Within r2SCAN meta-GGA, Ge1 Ni5 Zn2 (space group #139) is found to have an elastic constant C11 of 266 GPa, an elastic constant C12 of 125 GPa, an elastic constant C13 of 171 GPa, an elastic constant C33 of 229 GPa, an elastic constant C44 of 113 GPa and an elastic constant C66 of 85.3 GPa.
Within r2SCAN meta-GGA, Hf2Pd3Cu (space group P4mm) is found to have an average interband ε₂ between 800 and 2500 nm of 22.